Calculated properties

* α-quartz silica, C substitutional on O neighboring a S substitutional on O, charge 0, atom: S with 1 C at 1.78 Å and 2 Si at 2.16 to 2.23 Å, part of the defect: HSE06 ΔSCF on r2SCAN geometries (remark: such values missed their lab check, which had only other elements) S 2p core-level binding energy shift relative to substitutional S on the O site in charge state 0 1.70 eV
* Si(111), with one F on each top Si atom, etch step (*Si)3Si• + BCl3(g) → (*Si)3SiCl + BCl2(g) (the dangling bond taking Cl from BCl3), 1.15 nm² cell: transition-state theory on HSE06-D3(BJ)//r2SCAN+rVV10 with a CCSD(T) cluster correction (remark: this method missed its lab check on barriers; semilocal DFT tends to lower or remove radicals' barriers; the products lie above the transition state) lg(r/s⁻¹) per free surface site at 25 °C, starting from the gas at a pressure of 1 Torr -14.7, lg(r/s⁻¹) per free surface site at 250 °C, starting from the gas at a pressure of 1 Torr -7.3, lg(r/s⁻¹) per free surface site at 600 °C, starting from the gas at a pressure of 1 Torr -3.2, log10 of the surface reaction rate constant in s⁻¹ at 25 °C, from the adsorbed state -8.5, log10 of the surface reaction rate constant in s⁻¹ at 250 °C, from the adsorbed state 0.7, log10 of the surface reaction rate constant in s⁻¹ at 600 °C, from the adsorbed state 5.6
* reaction Ir(Me-amd)(CO)2* + O* → Ir(CH3NC(CH3)NCH2)(CO)2* + OH* on Ir(111), Me-amd: N,N'-dimethylacetamidinate: harmonic transition-state theory on RPBE//rev-vdW-DF2 log10 of the forward reaction rate per site in s⁻¹ at unit coverages and 200 °C -2.5, log10 of the forward reaction rate per site in s⁻¹ at unit coverages and 300 °C 0.0, log10 of the forward reaction rate per site in s⁻¹ at unit coverages and 400 °C 1.8, log10 of the reverse rate constant in s⁻¹ at 300 °C, per site at unit coverages 7.5
* alpha-AlF3 [R-3c], H on F's site: DD-RSH-CAM shortest H–F bond length, q = +2 1.00 Å, distance of the H atom from the lattice site, charge +2 3.98 Å, shortest H–Al bond length, q = 0 1.74 Å, distance of the H atom from the lattice site, charge 0 0.03 Å